r²SCAN+rVV10 shifted to the HSE06 gap gives Cs2PaS3 in Cmcm a static index of refraction (electronic only) of 2.00, a high-frequency relative permittivity of 4.01, an index of refraction n for 589 nm light of 2.18, an optical birefringence (λ → ∞) of 0.104, an optical birefringence at 589 nm of 0.375 and an absorption threshold for vertical transitions at α = 1 μm⁻¹ of 1.89 eV.
r2SCAN gives Sr3Cu2Au4 in C2/m a density of states at the Fermi level of 0.34 per eV per atom.
r2SCAN predicts that Y4NiGe8 in Pmm2 (remark: metallic, and in good metals electrons carry most of the heat) has a bulk/shear modulus ratio of 1.58, a longitudinal wave velocity of 4.96 km s⁻¹, a transverse sound velocity of 2.91 km s⁻¹, a Debye-averaged speed of sound of 3.22 km s⁻¹, a Debye temp. of 352 K and a κ_min of 0.81 W/m·K.
r2SCAN predicts that RbNbNiS3 in P21/m has a solar absorptivity of the opaque material of 71 %, a visible light transmittance of a 10 nm film of 52 %, a width of the hyperbolic region of 0.17 eV and an average interband dielectric loss factor ε″ over the 800–2500 nm band of 5.6.
r2SCAN predicts that AcAlMoO6 in P312 has an effective mass of electrons of 1.50 m_e.
r2SCAN predicts that Sr2PtAg3Sn4 in P-4m2 has a reflectance at a wavelength of 450 nm of 43 %, a reflectance at a wavelength of 550 nm of 49 %, a reflectance at a wavelength of 633 nm of 62 % and a reflectance at a wavelength of 650 nm of 64 %.
r²SCAN+rVV10 predicts that Sc3Bi2Se in C2/m has a C46 of 18.3 GPa.
r2SCAN gives ThMgIr2H6 in R-3m a formation energy per atom of -0.54 eV per atom.